crystal & case & method & C_Q(⁷³Ge) [MHz] & atomic spin population (Voronoi partitioning) [electrons] \\
\hline
rutile GeO2 & Ge-site Os, charge 0, spin 1, about D2h symmetry, nucleus: Ge with 6 O at 1.88 to 1.91 Å, 3.44 Å from the atom with the most spin, mean of 4 alike & r2SCAN on HSE06 geometries & 14.4 & 0.000 \\